{"compound": "Ge-O bond breaking by H₂PO₄⁻(aq) in GeO₂ modeled as a Ge(OH)₃-OGe(OH)₃ cluster", "system": "3 additional explicit water molecules, 1 M etchant, associative mechanism", "method": "LC-ωPBE-D3(BJ)/SMD//B3LYP-D4", "remark": "this method missed its lab check; in ωB97M-V/SMD it lies below a neighboring minimum, so is no barrier from that side", "Gibbs free energy of TS3 (Ge-O bond cleavage) relative to the separated reactants at 25 °C [kJ mol⁻¹]": 16.9}
{"compound": "Si–H bond scission by OH⁻(aq) in the SiGe model cluster SiH(GeH₃)F–H", "system": "3 additional explicit water molecules, 1 M etchant, associative mechanism", "method": "ωB97M-V/SMD//B3LYP-D4", "remark": "this method missed its lab check; in ωB97M-V/SMD it lies below a neighboring minimum, so is no barrier from that side", "Gibbs energy ΔG of transition state 3 (hydrogen transfer step) with respect to infinitely separated reactants at 25 °C [kJ mol⁻¹]": 9.8}
{"compound": "the aqueous cleavage of the Zr-O bond of Zr(OH)3-OZr(OH)3 (a cluster model of ZrO2) by HF2⁻ with NH4⁺", "system": "3 further explicit waters, etchant at 1 mol/L, its parts already together, a path on which the metal first binds the new group", "method": "r2SCAN-D4/SMD//B3LYP-D4", "remark": "this method missed its lab check; in ωB97M-V/SMD it lies below a neighboring minimum, so is no barrier from that side; includes the metal's uptake of water; the metal may hold too few waters; forms with a further bridge, which can be much lower, were left out", "free-energy change at 25 °C on going from the isolated reactants to the third transition state (formation of the Zr-F bond) [kJ mol⁻¹]": -89.2, "ΔG‡ of TS4 (Zr–O bond scission) measured from the separated reactants at 25 °C [kJ mol⁻¹]": -103.6}
{"compound": "aqueous cleavage of the Ti-N bond of Ti(OH)3-NHTi(OH)3 (a cluster model of the oxidised surface of a nitride of Ti) by two HF", "system": "microsolvated by 3 additional H2O, c(preassociated etchant) = 1 mol/L, entering ligand first adds to the metal center", "method": "ωB97M-V/C-PCM//B3LYP-D4", "remark": "this method missed its lab check; no saddle was found, so a constrained structure stands in for it; includes the metal's uptake of water; the metal may hold too few waters; forms with a further bridge, which can be much lower, were left out", "Gibbs free energy of TS3 (Ti-N bond cleavage) relative to the separated reactants at 25 °C [kJ mol⁻¹]": -67.7}
{"compound": "the aqueous cleavage of the Sc-N bond of Sc(OH)2(H2O)-NHSc(OH)2(H2O) (a cluster model of ScN) by H3PO4", "system": "3 further explicit waters, etchant at 1 mol/L, a path on which the metal first binds the new group", "method": "r2SCAN-D4/SMD//B3LYP-D4", "remark": "this method missed its lab check; no saddle was found, so a constrained structure stands in for it; includes the metal's uptake of water; the metal may hold too few waters; forms with a further bridge, which can be much lower, were left out", "Gibbs free energy of TS3 (Sc-N bond cleavage) relative to the separated reactants at 25 °C [kJ mol⁻¹]": -89.0}
{"compound": "HF₂⁻ attack in water that cleaves the Ge–O bond of GeF₃-OSiH₃ (a molecular model of SiGe oxide)", "system": "3 additional explicit water molecules, 1 M etchant, associative mechanism", "method": "LC-ωPBE-D3(BJ)/SMD//B3LYP-D4", "remark": "this method missed its lab check; in ωB97M-V/SMD it lies below a neighboring minimum, so is no barrier from that side", "Gibbs energy ΔG of transition state 3 (hydrogen transfer step) with respect to infinitely separated reactants at 25 °C [kJ mol⁻¹]": -80.2}
{"compound": "Si-O bond breaking by HF₂⁻(aq) in SiO₂ modeled as a SiF₃-OSi(OSiH₃)₃ cluster", "system": "3 additional explicit water molecules, 1 M etchant, associative mechanism", "method": "ωB97M-V/C-PCM//B3LYP-D4", "remark": "this method missed its lab check; in ωB97M-V/SMD it lies below a neighboring minimum, so is no barrier from that side", "Gibbs energy ΔG of transition state 3 (hydrogen transfer step) with respect to infinitely separated reactants at 25 °C [kJ mol⁻¹]": -38.2}
{"compound": "Si-O cleavage by aqueous HF/CH3COOH in a Si(OH)F₂-OSiH₃ cluster representing SiO₂", "system": "1 M pre-complexed etchant, +3 explicit H2O, associative route", "method": "ωB97M-V/C-PCM//B3LYP-D4", "remark": "this method missed its lab check; no saddle was found, so a constrained structure stands in for it; in ωB97M-V/SMD it lies below a neighboring minimum, so is no barrier from that side", "Gibbs free energy of TS3 (Si-O bond cleavage) relative to the separated reactants at 25 °C [kJ mol⁻¹]": 31.5}
{"compound": "F⁻-mediated splitting of SiH(GeH₃)F-GeH₃ (SiGe model cluster) at its Si–Ge bond under aqueous conditions", "system": "3 additional explicit water molecules, 1 M etchant, associative mechanism", "method": "ωB97M-V/SMD//B3LYP-D4", "remark": "this method missed its lab check; no saddle was found, so a constrained structure stands in for it", "free-energy change at 25 °C on going from the isolated reactants to the third transition state (formation of the Si-O bond) [kJ mol⁻¹]": 35.6}
{"compound": "the aqueous cleavage of the Si-N bond of Si(OSiH3)(NH2)2-NHSiH3 (a cluster model of silicon oxynitride) by OH⁻", "system": "3 further explicit waters, etchant at 1 mol/L, associative path", "method": "ωB97M-V/SMD//B3LYP-D4", "remark": "this method missed its lab check; in ωB97M-V/SMD it lies below a neighboring minimum, so is no barrier from that side", "Gibbs free energy of TS3 (Si-N bond cleavage) relative to the separated reactants at 25 °C [kJ mol⁻¹]": 46.2}
{"compound": "aqueous reaction of water with the SiO₂ model cluster Si(OSiH₃)₂Cl-OSiH₃ that breaks the Si–O bond", "system": "pure water, 3 explicit water molecules added, via the associative pathway", "method": "ωB97M-V/C-PCM//B3LYP-D4", "remark": "this method missed its lab check; in ωB97M-V/SMD it lies below a neighboring minimum, so is no barrier from that side", "Gibbs energy ΔG of transition state 3 (hydrogen transfer step) with respect to infinitely separated reactants at 25 °C [kJ mol⁻¹]": 61.4}
{"compound": "aqueous hydrolysis of the Si-N bond of Si(NH₂)₃-NHSiH₃ (Si3N4 cluster model) assisted by F⁻", "system": "3 additional explicit water molecules, 1 M etchant, associative mechanism", "method": "r2SCAN-D4/SMD//B3LYP-D4", "remark": "this method missed its lab check; in ωB97M-V/SMD it lies below a neighboring minimum, so is no barrier from that side", "Gibbs energy ΔG of transition state 3 (hydrogen transfer step) with respect to infinitely separated reactants at 25 °C [kJ mol⁻¹]": 31.9, "ΔG‡ of TS4 (Si–N bond scission) measured from the separated reactants at 25 °C [kJ mol⁻¹]": 35.6}
{"compound": "Si–Si scission by aqueous HF/CH3COOH in Si(SiH₃)F₂-SiH₃ (Si cluster model)", "system": "1 M pre-complexed etchant, +3 explicit H2O, associative route", "method": "ωB97M-V/SMD//B3LYP-D4", "remark": "this method missed its lab check; in ωB97M-V/SMD it lies below a neighboring minimum, so is no barrier from that side", "relative free energy of TS3 (2 H transfers, 25 °C, isolated reactants = 0) [kJ mol⁻¹]": 64.4}
{"compound": "breaking of the Si–N bond by an aqueous HF₂⁻ ion in a Si(NHSiH₃)(OSiH₃)(OH)-NHSiH₃ cluster representing silicon oxynitride", "system": "3 additional explicit water molecules, 1 M etchant, associative mechanism", "method": "LC-ωPBE-D3(BJ)/SMD//B3LYP-D4", "remark": "this method missed its lab check", "Gibbs free energy of TS3 (Si-N bond cleavage) relative to the separated reactants at 25 °C [kJ mol⁻¹]": 18.3, "G(product complex) − G(separated reactants) at 25 °C [kJ mol⁻¹]": -16.9}
{"compound": "aqueous Si-Si bond breaking by H2O with the aid of 1,2-diaminoethane for silicon modeled as a SiH₂(SiH₃)-SiH₃ cluster", "system": "3 additional explicit water molecules, 1 M etchant, associative mechanism", "method": "PBE0-D3(BJ)/SMD//B3LYP-D4", "remark": "this method missed its lab check; in ωB97M-V/SMD it lies below a neighboring minimum, so is no barrier from that side", "Gibbs energy ΔG of transition state 3 (hydrogen transfer step) with respect to infinitely separated reactants at 25 °C [kJ mol⁻¹]": 57.5}
{"compound": "the aqueous cleavage of the Ge-H bond of GeH(SiH3)F-H (a cluster model of SiGe) by OH⁻", "system": "3 further explicit waters, etchant at 1 mol/L, associative path", "method": "r2SCAN-D4/SMD//B3LYP-D4", "remark": "this method missed its lab check; in ωB97M-V/SMD it lies below a neighboring minimum, so is no barrier from that side", "Gibbs energy ΔG of transition state 3 (hydrogen transfer step) with respect to infinitely separated reactants at 25 °C [kJ mol⁻¹]": 72.6}